Calculated properties

[r2SCAN+rVV10] Ta(110) with adsorbed HfCl4 and no other surface species or termination layer, molecular adsorption, coverage 0.81 nm⁻² (remark: partly dissociated, with a bond stretched by over 18%): adsorption-induced deformation energy of the surface = 0.70 eV, adsorbate distortion energy = 4.54 eV, E_int between the deformed adsorbate and surface = -8.69 eV, nonlocal correlation contribution to the adsorption energy (dispersion) = -0.79 eV, change in zero-point energy upon adsorption = 0.01 eV, harmonic wavenumber of the highest-frequency adsorbate mode = 287 cm-1